Computed values

At the HISS level, a near-interface Si vacancy in SiO2/Si0.75Ge0.25(110) with the Si0.75Ge0.25 strained to match Si (0.8 Å into the Si0.75Ge0.25 from interface 1, at a site bonded to 1 O + 3 Si) (remark: one site in one model; includes a wider rearrangement of the stack; a charge may be bound only by the small cell; the same calculation in HSE06 missed its lab check) shows a U_eff = E(q+1) + E(q−1) − 2E(q) at q = 0 of 0.70 eV and a U_eff = E(q+1) + E(q−1) − 2E(q) at q = -1 of 0.78 eV.

According to PBEsol on HSE06 geometries, a Pt substitutional on Al (Pt_Al) in wurtzite AlN (P63mc) (charge +2, spin 1/2, about Cs symmetry, nucleus: N with 3 Al at 1.94 to 1.95 Å and 1 Pt at 1.97 Å, 1.97 Å from the atom with the most spin) has a ¹⁴N isotropic hyperfine coupling constant of 0.36 MHz, a ¹⁴N anisotropic hyperfine constant b (A∥ = a + 2b) of 4.68 MHz, a CQ(¹⁴N) of 4.90 MHz and a net spin within the atom's Voronoi cell of 0.088 electrons.

According to r2SCAN meta-GGA, Cd on Hf's site in monoclinic HfO2 (P21/c) (charge 0) has a Hf Bader charge averaged over 4 atoms located 3.5 Å from the center of the defect of 2.65 e, an O Bader charge averaged over 2 atoms located 3.6 Å from the center of the defect of -1.29 e, a Q_Hf (Bader, single atom at r = 3.9 Å from the defect centre) of 2.63 e, a Q_O (Bader, single atom at r = 4.5 Å from the defect centre) of -0.74 e and a Q_Hf (Bader, single atom at r = 5.4 Å from the defect centre) of 2.65 e.

According to r2SCAN with a full core hole, an O atom (of a hydroxyl; neighbours Ga at 1.89 Å (which has 4 O), Ga at 1.89 Å (4 O); H at 0.973 Å; 0.97 Å from the defect) at interstitial H (charge +1; as a hydroxyl; nearest metals Ga at 2.4 Å, Ga at 2.4 Å, Ga at 2.8 Å, Ga at 3.0 Å and Ga at 3.1 Å) in a-GaZnO (Ga:Zn = 5:1) (1 eV broadening, energy scale calibrated to ZnO's measured peak) (remark: such values missed their lab check; a learned potential made the glass) has a photon energy at which the O K-edge absorption cross section first reaches 0.25 Mb of 534.91 eV, an E_centroid (O K-edge XAS, 528–548 eV) of 539.57 eV and an O K-edge NEXAFS peak energy (sole peak) of 537.2 eV.

According to HSE06 on r2SCAN geometries, an O atom (neighbours Ga at 2.03 Å (which has 4 O), Zn at 2.03 Å (4 O), In at 2.13 Å (4 O), In at 2.20 Å (6 O); 2.61 Å from the defect) at an O vacancy with one H 3.1 Å away (charge 0; as H on metal; the missing O was bonded to 2 In and 2 Ga; the metals nearest to the vacant site are Zn at 2.2 Å, In at 2.2 Å, In at 2.3 Å, In at 2.5 Å and Ga at 3.6 Å) in amorphous In-Ga-Zn oxide (In:Ga:Zn = 3:2:1) (remark: a learned potential made the glass; it may ionize in a larger cell; this form is never the stable one in HSE06) has an integrated s spin density within the atom's PAW sphere of 0.006 electrons and a p component of the local spin magnetization in the PAW sphere of 0.044 electrons.

According to r2SCAN+rVV10//rev-vdW-DF2, the H-elimination step BH2OCH(CH2N(CH3)2)(CH3)(ad) → BHOCH(CH2N(CH3)2)(CH3)(ad) + H(ad) on Ni(111) (remark: the same calculation in rev-vdW-DF2 missed its lab check; a lower, chelated state may have been missed) has an activation energy from the adsorbed reactant of 0.04 eV.

According to HSE06 ΔSCF on r2SCAN+rVV10 geometries, a surface O atom (bonded to 3 Zr, and to Si of the adsorbate; 0.7 Å below the adsorbate-free surface's top heavy atom) beside intact adsorbed SiH2(NEt2)2 on bare monoclinic ZrO2(-111) (coverage 0.75 per nm²) (remark: its lab check passed, but had no case like this) has an O 1s core ionization energy (relative to the vacuum level of the surface with no adsorbate, calibrated using one experimental peak) of 535.81 eV and a ΔEB(O 1s) relative to the substrate line of 0.64 eV.

At the TASK level, S on Si's site near the interface of Si4O5N2 on Si(001) (2.9 Å into the Si from interface 1) (remark: one site in one model; the same calculation in HSE06 missed its lab check) shows a thermodynamic charge-state transition energy (+1/0) from the top of the silicon valence band of 0.74 eV.

At the rev-vdW-DF2 level, Au_2/ML-MoTe2 (ML = monolayer) (lowest form found, unreacted with the surface) (remark: the same calculation in r2SCAN+rVV10 missed its lab check) shows an energy gain per atom on clustering of isolated adatoms (positive if clustering is favourable) of 0.63 eV, an E_(N−1) + E1 − EN (adsorbed clusters and isolated adatom) of 1.26 eV, an excess energy per atom relative to the bulk metal of 1.47 eV and a binding energy per atom relative to free atoms (positive = bound) of 1.90 eV.

At the HSE06 hybrid DFT level, the N-Ca pair (N_O–Ca_Al) in alpha-Al2O3 (R-3c) (charge +1, spin 1/2, about C1 symmetry, nucleus: O with 1 N at 1.42 Å and 2 Al at 1.87 to 2.07 Å, 1.42 Å from the atom with the most spin) (remark: this charge is never the stable one) shows a ¹⁷O HFC principal value Aii (lowest in magnitude) of 4.87 MHz, a ¹⁷O principal hyperfine coupling constant (middle by magnitude) of 8.69 MHz, a ¹⁷O HFC principal value Aii (greatest in magnitude) of -39.6 MHz and an A_iso^core(¹⁷O) of 9.88 MHz.

According to r2SCAN + harmonic transition-state theory, a vacant oxygen site near the boundary between (11-20)-oriented ZnO and its amorphous Al2O3 overlayer (3.8 Å into the ZnO from interface 1, total charge +2, reaction: H in the O vacancy + H on a nearby anion → the vacancy + H2) (remark: one path at one site in one model; only H's modes are counted; no tunnelling; not checked against measurements) has a hydrogen/deuterium rate ratio of the forward reaction at 125 °C of 3.1, a hydrogen/deuterium rate ratio of the forward reaction at 400 °C of 2.1, a deuterium kinetic isotope effect (kH/kD) for the backward reaction at 125 °C of 2.5 and a deuterium kinetic isotope effect (kH/kD) for the backward reaction at 400 °C of 2.2.

At the ωB97X-D3(BJ) level, the pre-reaction complex of the gas-phase ligand exchange NbH2F3 + AlH3 → NbH3F2 + AlH2F (singlet) shows a ΔS(298 K, 1 bar) relative to separated reactants of -143.7 J/(mol K), a r_Nb–Al (extra reactant–reactant bond) of 2.87 Å, a Mayer bond order for the additional inter-reactant Nb-Al bond of 0.39, a r_H–Al (extra reactant–reactant bond) of 1.73 Å, a Mayer bond order for the additional inter-reactant H-Al bond of 0.41 and an overall charge on the first reactant's atoms by Hirshfeld (stockholder) partitioning of 0.00 e.

At the HSE06 ΔSCF on r2SCAN+rVV10 geometries level, a C atom (bonded to H and 2 C; one of 3 alike) of intact adsorbed Sc(MeCp)3 on α-cristobalite SiO2(101) with 4.9 single silanols per nm² (coverage 0.61 per nm²) (remark: its lab check passed, but had no case like this; partly dissociated, with a bond stretched by over 18%) shows a C 1s core ionization energy (relative to the vacuum level of the surface with no adsorbate, calibrated using one experimental peak) of 288.40 eV.

At the harmonic transition-state theory on r2SCAN+rVV10//rev-vdW-DF2 level, *CH3OH → *CH2OH + *H on CO*-precovered Mo(110), 7.1 CO* nm⁻² (1.12 nm² cell) (remark: the same calculation in rev-vdW-DF2 missed its lab check on clean surfaces' barriers; any barrier to entering the layer is left out) shows a log10 of the unblocked reaction probability per gas-surface encounter at 300 °C (no blocking by the layer) of 0.0.

At the LC-ωPBE-D3(BJ)/SMD//B3LYP-D4 level, HO2⁻-induced In–O scission in In(OH)2(H2O)-OIn(OH)2(H2O) (a cluster mimicking In2O3) in aqueous medium via a pathway that preserves the reagent's O–O bond (3 further explicit waters, etchant at 1 mol/L, a path on which the metal first binds the new group) (remark: this method missed its lab check; in ωB97M-V/SMD it lies below a neighboring minimum, so is no barrier from that side; includes the metal's uptake of water; the metal may hold too few waters; forms with a further bridge, which can be much lower, were left out) shows a ΔG‡(TS2, H transfer) measured from the separated reactants at 25 °C of -66.0 kJ mol⁻¹.

According to TASK, an O vacancy near the interface of Si2N2O on Si(001) (0.3 Å into the amorphous Si2N2O from interface 1, at a site bonded to 2 Si) (remark: one site in one model; one charge is only metastable; includes a wider rearrangement of the stack; not converged with the cell's size; the same calculation in HSE06 missed its lab check) has a thermodynamic charge-state transition energy (+2/0) from the top of the silicon valence band of -0.11 eV.